DFT results

1. LiClO4 [Pnma, orthorhombic]: r2SCAN a-axis hole effective mass 2.0 m0, hole mass parallel to the c-axis 3.2 m0, hole eff. mass (b direction) 19 m0